Computed values

LDA gives FePt4Zn (P4/mmm) (-4.5% biaxial strain in the (001) plane) an energy relative to the unstrained cell of 70.35 meV/atom and a mean in-plane stress, positive in tension of -19.81 GPa.